DFT results

We ran BLYP on P substituting for Te (site 4 of 4) in SnGe<sub>4</sub>SeTe<sub>4</sub> (Cm) (site fraction 1/12) (remark: doubtful: it includes the strain energy of another functional's geometry) and found that its substitution energy is 1.17 eV.

When Se substituting for P in Li2Fe2PAs (P4mm) (1 in 4) is calculated with DFT-PBE, the substitution energy is 0.44 eV.

When vanadium substituting for W in WMoO<sub>6</sub> (P4mm) ((001)-oriented, in-plane biaxial strain of -1.5%, 1 of 4 sites doped) is calculated with DFT-PBE (remark: doubtful), the substitution energy is 1.38 eV.

We ran DFT-r2SCAN on Sb substituting for S in beta-NaS (P6<sub>3</sub>/mmc) ((0001)-oriented, in-plane biaxial strain of +1%, 1 of 16 sites doped) (remark: doubtful: it includes the strain energy of another functional's geometry) and found that its substitution energy is 2.10 eV.

We ran PBE+D3(BJ) on Ga substituting for Hg in Ba<sub>2</sub>CuHgS<sub>4</sub> (P4/mmm) (site fraction 1/4) (remark: doubtful: it includes the strain energy of another functional's geometry) and found that its substitution energy is 0.28 eV.

When La substituting for Sr in Ba<sub>3</sub>SrS<sub>4</sub> (Pm-3m) (site fraction 1/4) is calculated with rSCAN (remark: doubtful: it includes the strain energy of another functional's geometry), the substitution energy is 0.41 eV.

When N substituting for O in SrCaO<sub>2</sub> (R-3m) (site fraction 1/14) is calculated with DFT (LDA), the substitution energy is 5.92 eV.

We ran LAK on Pb substituting for Na (11-fold site) in hexagonal Na3Sb (P63/mmc) (1 in 18) (remark: doubtful: it includes the strain energy of another functional's geometry) and found that its substitution energy is 1.12 eV.

We ran DFT-r2SCAN on Fe substituting for Si in low kalsilite (KAlSiO<sub>4</sub>) (site fraction 1/6) and found that its substitution energy is 6.83 eV.

When Ga substituting for Si (site 1 of 2) in alpha-Si<sub>3</sub>N<sub>4</sub> (P31c) (site fraction 1/12) is calculated with PW91 (remark: doubtful: it includes the strain energy of another functional's geometry), the substitution energy is 3.78 eV.

We ran SCAN on Se substituting for S (site 3 of 4) in MoReS4 (P-1) (1 in 16) (remark: doubtful: it includes the strain energy of another functional's geometry) and found that its substitution energy is 0.28 eV.

We ran DFT-r2SCAN on Sn substituting for In in InHF<sub>2</sub> (P4/mmm) (site fraction 1/8) (remark: doubtful: it includes the strain energy of another functional's geometry) and found that its substitution energy is 0.82 eV.

We ran DFT-r2SCAN on S substituting for F (site 4 of 4) in GaAl2F9 (Cmmm) (1 in 18) and found that its substitution energy is 7.05 eV.

When Li substituting for Pt (next to 5 Al, 3 Cu and 3 Pt) in Pt<sub>2</sub>CuAl<sub>2</sub> (P3m1) (site fraction 1/12) is calculated with DFT (LDA) (remark: doubtful: it includes the strain energy of another functional's geometry), the substitution energy is 1.08 eV.

When Al substituting for Cd in Pd5CdSe (P4/mmm) (1 in 4) is calculated with PET-OMat-S (machine-learned potential), the substitution energy is -1.34 eV.

We ran DFT-PBE on F substituting for O (site 1 of 4) in MgZn<sub>3</sub>O<sub>4</sub> (P3m1) (site fraction 1/16) and found that its substitution energy is 0.08 eV.